Computed values

## Co4NiCu3 (space group R-3m), at 5 GPa
PBEsol results
calculated band gap: 0.00 eV

## CrSn2 (space group P6_222), -0.75% biaxial strain in the (0001) plane
PBEsol results
calculated band gap: 0.00 eV

## TaCo4Cu (space group F-43m)
r2SCAN results
calculated band gap: 0.00 eV

## Ir3Se2Te4 (space group C2/m), -0.75% uniaxial strain along [100]
HSE06 results
calculated band gap: 0.00 eV

## In3Al2P3Sb2 (space group Imm2), -0.5% uniaxial strain along [100]
evGW0@r2SCAN results
calculated band gap: 1.25 eV

## KSnTe2 (space group I4/mcm)
HLE17 results
calculated band gap: 0.00 eV

## C2H8MgN2O4S2 (space group P21/c), at 8 GPa
optB86b-vdW results
calculated band gap: 3.74 eV

## Ga4TeSeS2, free-standing 2D crystal, +0.75% uniaxial strain along a shortest lattice vector
LDA results
calculated band gap: 1.55 eV

## VCr5Sn2 (space group P-4m2), on the lattice of VMo5Sn2
r2SCAN results
remark: doubtful
calculated band gap: 0.00 eV

## MnFe5Al6 (space group P4/mmm), +2.25% shear strain between [110] and [001]
LAK results
calculated band gap: 0.00 eV

## Ta4Os2NiPdSn4 (space group I-4)
PBEsol results
calculated band gap: 0.45 eV

## H2TeAsF5 (space group P2_1)
evGW@r2SCAN results
remark: doubtful: the cells may differ in a second way, such as a distortion that only some of them made, so their differences needn't come from the stated change
calculated band gap: 7.23 eV

## S (space group Cmcm)
DSH results
calculated band gap: 2.32 eV
measured: S (Fddd): band gap 2.65 eV (direct)

## Ca2LiGe3Al4 (space group P-4m2)
HSE12s results
calculated band gap: 0.00 eV

## NbV3Mo2Si2 (space group Pmm2), +0.5% uniaxial strain along [010]
HSE06 results
calculated band gap: 0.00 eV

## NpOI (space group P4/nmm)
mBEEF results
remark: doubtful
calculated band gap: 0.00 eV

## Ba2Nb5O9 (space group P4/mmm), +3% biaxial strain in the (001) plane, other dimensions held
r2SCAN+SOC results
calculated band gap: 0.00 eV

## GdInS2 (space group R-3m)
revPBE0 results
remark: doubtful: the k-points may have missed a band edge, or a crossing of bands
calculated band gap: 2.06 eV

## Li8SnSiO8 (space group Amm2)
HSE06 results
calculated band gap: 5.30 eV

## AgNaIn2Te4 (space group I-4)
PBEsol results
calculated band gap: 0.58 eV

## Nb4VCu5 (space group P4/mmm)
r2SCAN results
calculated band gap: 0.00 eV

## Mg4SiGe3P2As6 (space group P1), +1.5% uniaxial strain along [001]
HSEsol results
calculated band gap: 1.75 eV

## Au2ZnGa3 (space group Pn-3m)
WC results
calculated band gap: 0.00 eV

## h-BN (space group P6_3/mmc), -4.5% biaxial strain in the (0001) plane, other dimensions held
GW (G0W0 from PBEsol) results
calculated band gap: 5.64 eV
measured: unstrained BN (hexagonal (h-BN), P63/mmc): band gap 5.8 eV (reflection)

## FeIn5 (space group I4/mcm)
HSE06 results
calculated band gap: 0.00 eV

## AlAg5Zn2 (space group I4/mmm)
LDA results
calculated band gap: 0.00 eV

## Mg2Mn2S3Se (space group Cm), +1% uniaxial strain along [001]
PBEsol results
calculated band gap: 1.06 eV

## Nb4GaC2 (space group R-3m), +2% uniaxial strain along [11-20], other dimensions held
HSE06 results
calculated band gap: 0.00 eV

## YTi2N3 (space group I4/mmm), on the lattice of YZr2N3
OFR2 results
calculated band gap: 0.00 eV

## Sr2AgMg (space group P21/m)
PBEsol results
calculated band gap: 0.00 eV

## TaV7 (space group I4/mmm), at 8 GPa
HSE06 results
calculated band gap: 0.00 eV

## Hf2S (space group P63/mmc), -2.4% uniaxial strain along [1-100], other dimensions held
HSE12s+SOC results
calculated band gap: 0.00 eV